First-principles data

With DFT-PBEsol, we obtain for Hf₂C (P-3m1) a N(E) within ~0.4 eV of EF of 0.718 states/eV per atom.

With DFT-r2SCAN, we obtain for AgAu (Pmma) (1 + 1 superlattice) a N(E) within ~0.4 eV of EF of 0.270 states/eV per atom, a G_VRH of 29.73 GPa, a modulus of elasticity (Hill average) of 82.68 GPa, a Poisson's ratio (Voigt–Reuss–Hill average) of 0.391, a vL (polycrystal) of 3.375 km/s and a polycrystalline transverse sound velocity of 1.430 km/s.

Calculations on ZrMnZn₃Cu (R3m) with rMS-RPBEl yield a N(E) within ~0.4 eV of EF of 0.563 states/eV per atom, a spin polarization near EF of -85.48 % and a highest spin magnetic moment among all atomic sites of 3.202 Bohr magnetons.

With DFT (LDA), we obtain for Y₃HfO (Pm-3m) a N(E) within ~0.4 eV of EF of 1.073 states/eV per atom.

With DFT (LDA), we obtain for ZrTiSiGe (Pmmm) (1/1 SL) a N(E) within ~0.4 eV of EF of 0.573 states/eV per atom.

With TPSS, we obtain for AlB2-type MgB₂ a N(E) within ~0.4 eV of EF of 0.226 states/eV per atom.

With DFT-r2SCAN, we obtain for TiCu₅ (Cmmm) a N(E) within ~0.4 eV of EF of 0.685 states/eV per atom.

Calculations on SrMg₂Au (Cmcm) with vdW-DF-cx yield a N(E) within ~0.4 eV of EF of 0.549 states/eV per atom.